Simulation summary

Crystal; Space group; System; Functional; Surface formation energy [J/m^2]
La₂Ni₂Cd₃(010) surface; Cmmm; without spin polarization; DFT (r2SCAN); 0.72